DFT results

An ordered monolayer of the alkyne C10H18 (R-C≡CH → RCC* + ½ H2, R = octyl) on bare TiN(100) was studied in BEEF-vdW on rev-vdW-DF2 geometries (remark: this kind of calculation missed its lab check), where its grafting density giving the lowest per-molecule energy (of 3.2, 3.74 and 4.48) equals 4.48 molecules/nm².